DFT (LDA) gives Ir<sub>6</sub>Hf<sub>3</sub>InMg<sub>2</sub> (Immm) (remark: doubtful: it includes the strain energy of another functional's geometry) a formation enthalpy of -0.8 eV per atom.
DFT (LDA) predicts that ordered Ge<sub>0.5</sub>Sn<sub>0.5</sub>S<sub>0.5</sub>Se<sub>0.5</sub> (R-3m) (remark: doubtful: it includes the strain energy of another functional's geometry) has a formation enthalpy of -0.3 eV per atom.
DFT (LDA) predicts that ordered Cs<sub>0.5</sub>K<sub>1.5</sub>AgSb (Pm) (remark: doubtful: it includes the strain energy of another functional's geometry) has a formation enthalpy of -0.4 eV per atom.
DFT (PBEsol) predicts that Mo3N (P6322) has a formation enthalpy of -0.3 eV per atom.
SCAN gives PbSiGe6 (I-4) a formation enthalpy of 0.1 eV per atom.
hybrid DFT (HSE06) predicts that SnTiBa<sub>2</sub>O<sub>6</sub> (Amm2) has a formation enthalpy of -2.8 eV per atom.
DFT (r2SCAN) predicts that NbTiSi (Fmmm) has a formation enthalpy of -0.7 eV per atom.
DFT (r2SCAN) gives HfHgF<sub>6</sub> (R-3) (remark: doubtful: it relaxed to a cell whose proportions differ from the given one's by over 8%) a formation enthalpy of -3.2 eV per atom.
hybrid DFT (HSE06) gives ordered Mg<sub>0.5</sub>Zn<sub>0.5</sub>CuGa (P-3m1) a formation enthalpy of -0.1 eV per atom.
DFT (LDA) gives YLaNa<sub>2</sub>Te<sub>4</sub> (P2/m) a formation enthalpy of -1.3 eV per atom.
PET-OMat-S (machine-learned potential) predicts that ScTa3Nb4 (P4/mmm) has a formation enthalpy of 0.1 eV per atom.
PET-OMAD-S (machine-learned potential) gives ordered AlP<sub>0.5</sub>As<sub>0.5</sub> (P2<sub>1</sub>/m) a formation enthalpy of -0.2 eV per atom.